| Compound | Space group | Method | Energy above the convex hull [meV atom⁻¹] | D_calc [g/cm3] | DFT+SOC formation energy [eV/atom] |
|---|---|---|---|---|---|
| FrNiPS4 | I4/mcm | r2SCAN+rVV10 | 55 | 3.35 | -0.708 |